First-principles data

OCCH₂CC(O)O* on Ir(100)
functional: rev-vdW-DF2
shortest bond from adsorbate C to surface Ir: 2.06 Å
shortest bond from adsorbate O to surface Ir: 2.10 Å
longest O-C bond length within the adsorbate: 1.42 Å
longest C-C bond length within the adsorbate: 1.53 Å
longest C-H bond length within the adsorbate: 1.11 Å